Computed values

crystal, case, method, remark, difference in gas-referenced transition-state energy between the covered and clean surfaces (covered − clean) [eV]
HCOOH* dissociating to HCOO* + H* on Ru(10-15) at 2.4 Me-amd/nm², "1.69 nm² cell, Me-amd: N,N'-dimethylacetamidinate", RPBE//rev-vdW-DF2, the clean surface's cell may differ in width, 0.57
the reaction HCHO* → HCO* + H* on Mo(110) precovered with 2.3 acac per nm², "1.75 nm² cell, acac: acetylacetonate", rev-vdW-DF2, this method missed its lab check on clean surfaces' barriers; the layer has a lower arrangement that the search missed; the clean surface's cell may differ in width, 0.29
reaction Rh(hfac)(CO)2* → Rh(hfac)(CO)* + CO* on Rh(211) precovered with 1.1 hfac per nm², "1.78 nm² cell, hfac: hexafluoroacetylacetonate", RPBE//rev-vdW-DF2, it binds differently on the clean surface, 1.67
N2H4* + Cl* → NH2NH* + HCl* on Ir(111) (7.8 Cl/nm² precoverage), surface cell area 1.03 nm², RPBE//rev-vdW-DF2, "the barrier may be too high, as the path starts above the reactants' lowest state; the layer rearranges into a higher form than its reference, and a lower one may exist; the search may have missed a lower arrangement of the layer; it binds differently on the clean surface", 0.76